{"formula": "(-111) facet of monoclinic HfO2 bearing 2.3 terminal and 2.3 bridging hydroxyl (OH) groups per square nanometer", "case": "reaction O-H* + MoF6 → O-MoF5* + HF (with that O pulled off the surface), 1.31 nm² cell", "xc": "r²SCAN+rVV10", "remark": "not checked against measurements; the gaseous product is hardly bound there", "reaction energy (from the separated reactants to the adsorbed products) [eV]": -2.29}
{"formula": "clean Ru(0001) surface", "case": "reaction Hf(NMe2)4 → C8H23HfN4* + H* (by C-H scission; Hf(NMe2)4 = tetrakis(dimethylamido)hafnium) at a full inhibitor layer of phenol (bound by phenol → C6H5O* + ½ H2; 2.5 per nm²), 1.57 nm² cell", "xc": "rev-vdW-DF2//r²SCAN+rVV10", "remark": "not checked against measurements", "transition-state energy (relative to the separated reactants) [eV]": 0.18, "activation barrier (from the adsorbed state) [eV]": 0.93, "shift of the transition-state energy by the inhibitor (inhibited less uninhibited surface, each at its best site) [eV]": 3.01, "reaction energy (from the separated reactants to the adsorbed products) [eV]": -0.62}
{"formula": "amorphous SiO2 with 4.1×10¹⁴ OH/cm²", "case": "reaction O-H* + HfCp(NMe2)3 → O-Hf(C5H5)(NMe2)2* + HNMe2 (HfCp(NMe2)3 = (cyclopentadienyl)tris(dimethylamido)hafnium) at a full inhibitor layer of (dimethylamino)dimethyl(octyl)silane (bound by SiMe2(nOct)(NMe2) + H* → SiC10H23* + C2H7N; 2.8 per nm²), less one molecule per cell,, 1.45 nm² cell", "xc": "rev-vdW-DF2//r²SCAN+rVV10", "remark": "not checked against measurements; an unconfirmed saddle; one patch of a glass that a learned potential made; the reference layer relaxed to a lower form; the slab has a lower form", "transition-state energy (relative to the separated reactants) [eV]": 0.38, "activation barrier (from the adsorbed state) [eV]": 1.16, "shift of the transition-state energy by the inhibitor (inhibited less uninhibited surface, each at its best site) [eV]": 1.84}
{"formula": "bare W(110)", "case": "reaction Hf(NMe2)4 → C8H23HfN4* + H* (by C-H scission; Hf(NMe2)4 = tetrakis(dimethylamido)hafnium) at a full inhibitor layer of hexanethiol (bound by HexSH → C6H13S* + ½ H2; 6.1 per nm²), 1.48 nm² cell, gas at 10 Pa", "xc": "transition-state theory on r²SCAN+rVV10", "remark": "not checked against measurements; from a constrained structure, not a true saddle; the inhibitors move aside, over an unknown barrier; with estimated vibrations", "log10 of the rate constant of the reaction from the adsorbed state in s⁻¹ (250 °C)": -88.4}
{"formula": "clean TiN(100) surface", "case": "reaction [C5H7O2]* + Ru(cymene)(chd) → [C5H7O2]Ru(cymene)* + chd (Ru(cymene)(chd) = (1,3-cyclohexadiene)(p-cymene)ruthenium) at a full inhibitor layer of acetylacetone (enol) (bound by Hacac → C5H7O2* + ½ H2; 3.4 per nm²), 1.78 nm² cell", "xc": "optB88-vdW//r²SCAN+rVV10", "remark": "not checked against measurements; from a constrained structure, not a true saddle; its electronic state is in doubt", "activation barrier (from the adsorbed state) [eV]": 5.52}
{"formula": "clean Cu(111) surface", "case": "reaction Ru(EtCp)2 → C14H17Ru* + H* (by C-H scission; Ru(EtCp)2 = bis(ethylcyclopentadienyl)ruthenium) at a full inhibitor layer of octylphosphonic acid (bound by OctPO3H2 → PC8H18O3* + ½ H2; 5.4 per nm²), less one molecule per cell,, 1.48 nm² cell", "xc": "optB88-vdW//r²SCAN+rVV10", "remark": "not checked against measurements; from a constrained structure, not a true saddle; the inhibitors move aside, over an unknown barrier; the reference layer relaxed to a lower form", "transition-state energy (relative to the separated reactants) [eV]": 3.13, "activation barrier (from the adsorbed state) [eV]": 3.78, "shift of the transition-state energy by the inhibitor (inhibited less uninhibited surface, each at its best site) [eV]": 2.95}